Computed values

LuInTe3 [Cmc2_1, orthorhombic] / LDA (remark: doubtful: it includes the strain energy of another functional's geometry) / E_f -0.73 eV per atom
ordered Hf0.5Ti0.5NbO4 [P2/m, monoclinic] / r2SCAN / E_f -3.20 eV per atom